Simulation summary

single Ni atom on free-standing 1L 1H-MoS₂ with one S vacancy in the upper face at ε = +2% (biaxial tension); rev-vdW-DF2 on r2SCAN+rVV10 geometries (remark: not checked against measurements); barrier to pass through the sheet from where it lands (from above) 3.20 eV; barrier to pass through the sheet from where it lands (from below) 2.18 eV
one Cr atom on free-standing graphene with a single C vacancy under 6% biaxial tensile strain; HSE06+rVV10 on r2SCAN+rVV10 geometries (remark: not checked against measurements; leaving the opening costs more); barrier to pass through the sheet from where it lands 1.02 eV
one Pt atom on a free-standing h-BN sheet, one layer thick, with a 21.8° grain boundary built from 5-7 dislocation cores with B-B bonds; r2SCAN+rVV10 (remark: not checked against measurements); barrier to pass through the sheet from where it lands (from above) 3.26 eV; barrier to pass through the sheet from where it lands (from below) 3.27 eV
one Rh atom on defect-free freestanding single-layer InSe; r2SCAN+rVV10 (remark: not checked against measurements; a trap on the path costs more to leave); barrier to pass through the sheet from where it lands 0.45 eV
single Ti atom on freestanding 1T-ZrS₂ monolayer with one S vacancy in the top S layer; r2SCAN+rVV10 (remark: not checked against measurements; may not be converged; a trap on the path costs more to leave; from below, a trap on the path costs more to leave); barrier to pass through the sheet from where it lands (from above) 1.22 eV; barrier to pass through the sheet from where it lands (from below) 2.00 eV
lone iron atom on a free-standing one-layer 1H-MoSe₂ membrane with a small pore of two neighbouring missing Se columns; r2SCAN+rVV10 (remark: not checked against measurements; leaving the opening costs more); barrier to pass through the sheet from where it lands 0.41 eV; barrier to pass through the sheet from its deepest site 0.55 eV
single Zr atom on free-standing monolayer 1H-MoS₂ with one S of the top layer substituted by O; RPBE on r2SCAN+rVV10 geometries (remark: not checked against measurements; from below, a trap on the path costs more to leave; assumes that the spin changes freely); barrier to pass through the sheet from where it lands (from above) 3.15 eV; barrier to pass through the sheet from where it lands (from below) 2.01 eV
one Ag adatom on free-standing monolayer 1H-MoS₂ with two S vacancies, one per face at the closest possible separation, under 4% biaxial tensile strain; r2SCAN+rVV10 (remark: not checked against measurements; assumes that the spin changes freely); barrier to pass through the sheet from where it lands 1.69 eV
one Mg atom on free-standing pristine monolayer InSe; r2SCAN+rVV10 (remark: not checked against measurements; may not be converged; a trap on the path costs more to leave); barrier to pass through the sheet from where it lands 0.90 eV
one In atom on a free-standing pristine PtSe₂ monolayer with the octahedral 1T structure; HSE06+rVV10 on r2SCAN+rVV10 geometries (remark: not checked against measurements; a trap on the path costs more to leave); barrier to pass through the sheet from where it lands 1.83 eV
one Co atom on a free-standing pristine PtS₂ monolayer with the octahedral 1T structure; RPBE on r2SCAN+rVV10 geometries (remark: not checked against measurements; a trap on the path costs more to leave); barrier to pass through the sheet from where it lands 1.69 eV
one W adatom on free-standing monolayer 1H-MoS₂ with two S vacancies, one per face at the closest possible separation, under 2% biaxial tensile strain; r2SCAN+rVV10 (remark: not checked against measurements); barrier to pass through the sheet from where it lands 2.12 eV